wurtzite CoO(0001) with 5.7 bridging OH per nm² (a model of cobalt's native oxide) versus amorphous SiO2 with 4.1 OH per nm², initial uptake of bis(acetylacetonato)dicarbonylruthenium with no inhibitor, precursor at 10 Pa | transition-state theory on rev-vdW-DF2//r2SCAN+rVV10 (no better than guessing on published processes) (remark: this method missed its lab check on sticking probabilities; first steps on ideal surfaces, not a film's selectivity; one patch of a glass that a learned potential made; the limits are for a further step that takes 1 s or no time; the slab has a lower form; this approach missed its lab check on selectivity; this method nearly closes the oxide's gap; uptake on SiO2 is rough; uptake on oxidised Co may be too low) | lower limit of log10 of the uptake rate on oxidised Co over that on SiO2 (150 °C): -2.0 | lower limit of log10 of the uptake rate on oxidised Co over that on SiO2 (250 °C): 1.5 | lower limit of log10 of the uptake rate on oxidised Co over that on SiO2 (350 °C): -1.6 | upper limit of log10 of the uptake rate on oxidised Co over that on SiO2 (150 °C): 3.9 | upper limit of log10 of the uptake rate on oxidised Co over that on SiO2 (250 °C): 3.0 | upper limit of log10 of the uptake rate on oxidised Co over that on SiO2 (350 °C): 1.8